First-principles data

dried a-SiO2 with strained, exposed Si atoms and 1.4 free OH groups per nm², Hf atom (bonded to 4 N, and to O of the surface) of intact adsorbed Hf(NEtMe)4, adsorbed at a surface density of 0.69 × 10¹⁴ per cm² by r2SCAN+rVV10 (remark: one small patch, and a learned potential made the glass; the surface is metastable, as it has a lower form; at best metastable, as a reacted form is lower) -> minimum Hf–N bond length 2.04 angstrom, maximum Hf–N bond length 2.34 angstrom, Hf–O bond length to the surface 2.28 angstrom, height along the surface normal, measured from the adsorbate-free slab's topmost heavy atom 1.4 angstrom
pristine (-111) facet of m-HfO2, Hf atom (bonded to 4 N, and to 2 O of the surface) of intact adsorbed Hf(NEtMe)4, adsorbed at a surface density of 0.76 × 10¹⁴ per cm² by r2SCAN+rVV10 -> minimum Hf–N bond length 2.06 angstrom, maximum Hf–N bond length 2.30 angstrom, distance from Hf to the nearest surface O atom 2.15 angstrom, length of the longest bond from hafnium to surface oxygen 2.39 angstrom, height along the surface normal, measured from the adsorbate-free slab's topmost heavy atom 1.6 angstrom
hydroxylated β-Ga2O3(010), with 5.8 terminal OH and 5.8 bridging OH per nm², Hf atom (in C9H24HfN3; bonded to 3 N, and to 3 O of the surface) of the adsorbed product of the step O-H* + Hf(NEtMe)4 → O-Hf(NEtMe)3* + HNEtMe, coverage 0.73 per nm² by r2SCAN+rVV10 (remark: the product may have lower forms) -> minimum Hf–N bond length 2.06 angstrom, maximum Hf–N bond length 2.08 angstrom, distance from Hf to the nearest surface O atom 2.26 angstrom, length of the longest bond from hafnium to surface oxygen 2.30 angstrom, height along the surface normal, measured from the adsorbate-free slab's topmost heavy atom 0.6 angstrom
bare TiN (100) substrate, Hf atom (bonded to 3 N and 5 C, and to N of the surface) of intact adsorbed HfCp(NMe2)3, adsorbed at a surface density of 0.86 × 10¹⁴ per cm² by r2SCAN+rVV10 -> minimum Hf–N bond length 2.16 angstrom, maximum Hf–N bond length 2.29 angstrom, minimum Hf–C bond length 2.60 angstrom, maximum Hf–C bond length 2.70 angstrom, Hf–N bond length to the surface 2.31 angstrom, height along the surface normal, measured from the adsorbate-free slab's topmost heavy atom 2.6 angstrom
hydroxylated α-Al2O3(0001), with 15.3 bridging OH per nm², Hf atom (in C6H16HfN2; bonded to 2 N, and to 3 O of the surface) of the adsorbed product of the step O-H* + O-Hf(NEtMe)3* → (O)2Hf(NEtMe)2* + HNEtMe (earlier: Hf(NEtMe)4 binds at O-H and loses NEtMe as HNEtMe), coverage 0.73 per nm² by r2SCAN+rVV10 (remark: the product may have lower forms) -> minimum Hf–N bond length 2.11 angstrom, maximum Hf–N bond length 2.13 angstrom, distance from Hf to the nearest surface O atom 1.92 angstrom, length of the longest bond from hafnium to surface oxygen 2.29 angstrom, height along the surface normal, measured from the adsorbate-free slab's topmost heavy atom 1.1 angstrom
bare monoclinic ZrO2(-111), Hf atom (in C6H18HfN3; bonded to 3 N, and to 3 O of the surface) of the adsorbed product of the step Hf(NMe2)4 → Hf(NMe2)3* + NMe2*, coverage 0.75 per nm² by r2SCAN+rVV10 (remark: the product may have lower forms) -> minimum Hf–N bond length 2.03 angstrom, maximum Hf–N bond length 2.21 angstrom, distance from Hf to the nearest surface O atom 1.98 angstrom, length of the longest bond from hafnium to surface oxygen 2.32 angstrom, height along the surface normal, measured from the adsorbate-free slab's topmost heavy atom 1.1 angstrom
clean Ru(0001), Hf atom (in C6H18HfN3; bonded to 3 N, and to 3 Ru of the surface) of the adsorbed product of the step Hf(NMe2)4 → Hf(NMe2)3* + NMe2*, adsorbed at a surface density of 0.99 × 10¹⁴ per cm² by r2SCAN+rVV10 (remark: the product may have lower forms) -> minimum Hf–N bond length 2.05 angstrom, maximum Hf–N bond length 2.13 angstrom, distance from Hf to the nearest surface Ru atom 2.61 angstrom, length of the longest bond from hafnium to surface ruthenium 2.87 angstrom, height along the surface normal, measured from the adsorbate-free slab's topmost heavy atom 2.3 angstrom